Calculated properties

Compound	Case	Method	Mean length of the bonds involved in the stretch [angstrom]	k∥ (Cartesian, interatomic, along the bond) [eV/Å²]	Relative weight of the specified vibration in the band [%]
α-cristobalite SiO2(101) with 4.9 single silanols per nm²	band of the Si-O stretch of O bonded to Si and Zr (one mode per cell) at the reacting site before the step Zr-O-H* + HfCl4 → Zr-O-HfCl3* + HCl (earlier: ZrCl4 binds at O-H and loses Cl as HCl, then H2O replaces the grafted group's Cl with OH, releasing HCl (three times)), 1.6 nm² cell	r²SCAN+rVV10	1.609	26.2	43